Computed values

InGa3Al2As2Sb4 in P1
functional: GGA-PBEsol
onset of strong absorption (10 per μm): 1.474 eV
reflectance at 589 nm: 43.86 %
refractive index at 589 nm: 4.239
extinction coefficient at 589 nm: 1.661
refractive index at 193 nm: 0.748
extinction coefficient at 193 nm: 2.255